Computed values

formula  space group  system  functional  remark  result  expt.
AuIn2  P4/mmm  -  DFT (PBEsol)  doubtful  mean carrier speed at the Fermi energy 10.14 10⁵ m/s  -
LaLuScMg3  I4/mmm  -  HISS  -  average DOS within approximately ±0.4 eV of the Fermi level 0.790 states/eV per atom  -
CsCdClBr2  P21/m  -  r2SCAN+D3(BJ)-ATM  -  volume 34.2 A^3/atom  -
Mg3Zn2Te5  I-4m2  +1.5% uniaxial strain along [001]  PET-OMAD-S (machine-learned potential)  -  strain energy per atom 0.608 meV atom⁻¹; σ (uniaxial, tension positive) 0.430 GPa  -
CaPtSiGe2  I4mm  ε_biax = +2.4% in the (110) plane  HISS  -  lowest optical phonon frequency at Γ (imaginary shown as negative) 100.7 cm^-1  -
Ir4Ni  R-3m  -1% biaxial strain in the (0001) plane  r2SCAN meta-GGA  -  average DOS within approximately ±0.2 eV of the Fermi level 1.092 states/eV per atom; strain energy per atom 6.678 meV atom⁻¹; mean in-plane stress (negative in compression) -8.056 GPa  -
WGeSi  F222  -  DFT (PBEsol)  -  longitudinal acoustic velocity (polycrystalline average) 5.571 km/s; v_t (polycrystal) 3.030 km/s; Debye characteristic temperature from elastic data 416.1 K  -
Y2Ni2Ga  Immm  -  optB86b-vdW  -  volume 18.2 A^3/atom  -
HfPtS3Se  Cm  -  rVV10  doubtful: the gap is so narrow that the bands may be inverted  harmonic average of the effective mass of holes over crystal directions 0.504 m0  -
AgAl2S3I  Cm  -  TASK  doubtful  harmonic average of the effective mass of holes over crystal directions 1.101 m0  -
scheelite-type hafnium silicate  -  ε_biax = +1.2% in the (110) plane  r2SCAN meta-GGA  -  total (electronic + ionic) dielectric constant 14.4  unstrained HfSiO4 (amorphous): static permittivity 11
CaGa2Te4  P-42m  -  BLYP  doubtful: it includes the strain energy of another functional's geometry  formation energy from the elements -0.66 eV/atom  -